Computed values

We ran PBEsol (partly with r²SCAN force constants) + T-matrix and Boltzmann transport on a substitutional Fe impurity at the Ga site in rhombohedral indium gallium zinc oxide (No. 160) (ordered model, neutral, 5 unpaired electrons, 1e20 defects/cm³) (remark: the same calculation in r2SCAN missed its lab check; leaves out scattering by the defect's spin or reorientation; the real, disordered material conducts heat much less well) and found that its ⟨τ$_{ph}$-def⁻¹⟩ at 0.5 THz (IFC perturbation only) is 0.00089 ns⁻¹ and its ⟨τ$_{ph}$-def⁻¹⟩ at 2 THz (IFC perturbation only) is 0.28 ns⁻¹.